Simulation summary

Task: estimate the DFT-HSE06 result for the O₃SiZn(010) surface (space group Pnc2) (10.8 Å thick film).
Answer: surface formation energy 0.8 J/m2

Task: estimate the PET-OMat-S (machine-learned potential) result for the Ir₄NiW₅(101) surface (space group P4/mmm) (10.8 Å thick film).
Answer: surface formation energy 3.0 J/m2

Q: What does DFT-PBEsol give for the Cs₂MoO₂S₂(001) surface (space group C2/c) (13.1 Å thick film)?
A: The surface formation energy is 0.1 J/m2.

Task: estimate the PET-OMat-S (machine-learned potential) result for the rock-salt NNd(110) surface (8.8 Å thick film).
Answer: surface formation energy 1.7 J/m2

Task: estimate the DFT-r2SCAN result for the Cr₃MoRh₄(100) surface (space group I4/mmm) (3.7 Å thick film) (remark: not the ground state; doubtful: it includes the strain energy of another functional's geometry).
Answer: surface formation energy 2.4 J/m2

Q: What does DFT-HSE06 give for the ClCs₅F₄(110) surface (space group C2/m) (8.1 Å thick film)?
A: The surface formation energy is 0.2 J/m2.

Q: What does HSEsol give for the Ag₄Ca₅Zn(101) surface (space group P4/mmm) (10.7 Å thick film) (remark: doubtful: it includes the strain energy of another functional's geometry)?
A: The surface formation energy is 0.9 J/m2.

Task: estimate the DFT-HSE06 result for the CuPS(010) surface (space group Pnma) (7.1 Å thick film) (remark: doubtful: it includes the strain energy of another functional's geometry).
Answer: surface formation energy 0.5 J/m2

Q: What does DFT-PBEsol give for the (11-20) surface of AlBN2 (space group R3m) (4.3 Å film)?
A: The surface formation energy is 1.8 J/m2.

Q: What does DFT-PBEsol give for the trigonal Cl₆InNa₃(0001) surface (space group P3̄1c) (18.5 Å thick film)?
A: The surface formation energy is 0.1 J/m2.

Q: What does DFT-PBEsol give for the AlTaTiW(110) surface (space group F4̄3m) (4.5 Å thick film)?
A: The surface formation energy is 2.4 J/m2.

Q: What does MACE-MPA-0 (machine-learned potential) give for the LaNiSb(112̄0) surface (space group P6₃/mmc) (10.9 Å thick film)?
A: The surface formation energy is 1.0 J/m2.

Q: What does BEEF-vdW give for the In₂Sn(001) surface (space group C2/m) (6.5 Å thick film) (remark: doubtful: it includes the strain energy of another functional's geometry)?
A: The surface formation energy is 0.3 J/m2.

Task: estimate the SOGGA result for the (100) surface of Sr2CoOsO6 (space group I4/m) (11.0 Å film) (remark: doubtful: it includes the strain energy of another functional's geometry).
Answer: surface formation energy 1.4 J/m2

Q: What does PET-OMAD-S (machine-learned potential) give for the (110) surface of SrSiAs2 (space group I-42d) (5.0 Å film)?
A: The surface formation energy is 0.5 J/m2.

Task: estimate the sX-LDA result for the HKSn(010) surface (space group P2₁/m) (13.7 Å thick film) (remark: doubtful: it includes the strain energy of another functional's geometry).
Answer: surface formation energy 0.5 J/m2

Task: estimate the MACE-MPA-0 (machine-learned potential) result for the Co₅Rh₄(100) surface (space group I4/mmm) (7.7 Å thick film).
Answer: surface formation energy 2.3 J/m2

Q: What does PBEsol+SOC give for the DyNiSb₂(100) surface (space group P4/nmm) (4.3 Å thick film)?
A: The surface formation energy is 0.9 J/m2.

Q: What does SevenNet-0 (machine-learned potential) give for the Al₃CoRu₂(100) surface (space group P4/nmm) (8.3 Å thick film)?
A: The surface formation energy is 2.3 J/m2.

Q: What does vdW-DF3-opt2 give for the (010) surface of Ca3Ir2Ge4 (space group C2/m) (8.6 Å film) (remark: doubtful: it includes the strain energy of another functional's geometry)?
A: The surface formation energy is 1.1 J/m2.

Q: What does DFT-PBEsol give for the Al₄As₃GaP₂(100) surface (space group I4̄m2) (7.9 Å thick film)?
A: The surface formation energy is 0.8 J/m2.

Task: estimate the MACE-MPA-0 (machine-learned potential) result for the AgNiPt₂(110) surface (space group P4/mmm) (7.7 Å thick film).
Answer: surface formation energy 1.6 J/m2

Task: estimate the N12 result for the Ti₂W(010) surface (space group P2₁/m) (11.2 Å thick film) (remark: doubtful: it includes the strain energy of another functional's geometry).
Answer: surface formation energy 2.4 J/m2

Q: What does DFT-r2SCAN give for the GeOSe₂Sr(100) surface (space group P2₁2₁2₁) (7.0 Å thick film)?
A: The surface formation energy is 0.5 J/m2.

Q: What does DFT-PBEsol give for the Co₂Mo₃NiSi₃(112̄0) surface (space group P3m1) (5.7 Å thick film)?
A: The surface formation energy is 2.2 J/m2.

Task: estimate the DFT-HSE06 result for the CoCu₂(001) surface (space group P2/m) (12.3 Å thick film) (remark: doubtful: it includes the strain energy of another functional's geometry).
Answer: surface formation energy 1.7 J/m2

Q: What does DFT-PBEsol give for the Ga₃N₂P(100) surface (space group Imm2) (10.2 Å thick film)?
A: The surface formation energy is 1.0 J/m2.

Task: estimate the WC result for the Al₅As₂P₂Sb(010) surface (space group Cm) (4.0 Å thick film) (remark: doubtful: it includes the strain energy of another functional's geometry).
Answer: surface formation energy 0.7 J/m2

Q: What does DFT-HSE06 give for the K₂PbSeTe(010) surface (space group P2₁/m) (6.8 Å thick film)?
A: The surface formation energy is 0.2 J/m2.

Task: estimate the DFT-PBEsol result for the Al₅IrNi₂Rh₂(110) surface (space group P4/mmm) (4.2 Å thick film).
Answer: surface formation energy 2.1 J/m2

Task: estimate the optPBE-vdW result for the AgSr₅Zn₄(101) surface (space group P4/mmm) (3.7 Å thick film) (remark: doubtful: it includes the strain energy of another functional's geometry).
Answer: surface formation energy 0.7 J/m2

Task: estimate the DFT-HSE06 result for the ordered Zr₀.₅Ti₀.₅C(112̄0) surface (space group R3̄m) (8.0 Å thick film) (remark: doubtful: it includes the strain energy of another functional's geometry).
Answer: surface formation energy 3.7 J/m2